oxygen vacancy (V_O) close to the interface between amorphous ZrO2 and amorphous Al2O3, 0.9 Å into the amorphous Al2O3 from interface 1 / DFT (r2SCAN) (remark: one site in one model; includes a wider rearrangement of the stack; a lower structure may be missing; the same calculation in HSE06 missed its lab check) / E(+2/0) − E_V, with E_V of amorphous ZrO2: 3.29 eV